With r²SCAN, we obtain for Hf8Sb2As [C2/m] a closest Hf–As contact distance of 2.66 angstrom, a distance between nearest hafnium atoms of 2.92 angstrom and a closest Hf–Sb contact distance of 2.92 angstrom.
Calculations on CaIn4SnS8 [R3m] with r2SCAN+rVV10 yield a mean Bader atomic volume of calcium of 15.3 Å^3, a mean Bader atomic volume of indium of 17.1 Å^3, a mean Bader atomic volume of tin of 20.4 Å^3 and a mean Bader atomic volume of sulfur of 30.2 Å^3.
Calculations on Rb4SnSiTe6 [P1] with r2SCAN+rVV10 yield an average QTAIM charge of Rb of 0.80 e, an average QTAIM charge of Sn of 0.79 e, an average QTAIM charge of Si of 0.92 e and an average QTAIM charge of Te of -0.82 e.
Calculations on Ba2AuN [R-3m] with r2SCAN+rVV10 yield an electron density-of-states effective mass of 0.63 m_e, a NC (300 K) of 1.3e+19 cm⁻³, a spacing of the two lowest CBs of 0.93 eV, an effective hole mass of 0.62 m_e, a hole DOS mass mdh of 2.8 m_e and a VB effective density of states at 300 K of 1.2e+20 cm⁻³.
Calculations on TaVC2 [R-3m] with r²SCAN yield a λ at the reflectance dip of 430 nm and a reflectivity at the bottom of the spectral dip of 40 %.
Calculations on Rb2Ni2PuS4 [C2/m] with r²SCAN yield a saturation magnetisation μ_0M_s of 0.11 T and a degree of spin polarisation at the Fermi energy of 100 %.
With r²SCAN, we obtain for CaMo2Si2C [P4/mmm] a zz component of the Ca electric-field-gradient tensor in its principal axis system of -2.41 ×10²¹ V/m², a quadrupole asymmetry parameter for calcium of 0.00, a magnitude of CQ(Ca) of 2.38 MHz, a highest-frequency Ca NQR line of 0.509 MHz, a zz component of the Mo electric-field-gradient tensor in its principal axis system of 18.4 ×10²¹ V/m² and a quadrupole asymmetry parameter for molybdenum of 0.44.
Calculations on SrCa3Pt [Cmmm] with r²SCAN yield an average QTAIM charge of Sr of 0.86 e and an average QTAIM charge of Pt of -2.80 e.